Simulation summary

| crystal | system | theory | remark | reactive adsorption energy from the gas (negative if exothermic) [eV] |
|---|---|---|---|---|
| GeCl4 adsorbed on the clean m-HfO2(-111) surface | coverage 0.76 per nm², reacted: split into GeCl3 (on Hf and O) and Cl (on Hf), 1 Ge-Cl bond opened | ωB97M-V//r2SCAN+rVV10 | not checked against measurements; other products may be lower | -2.70 |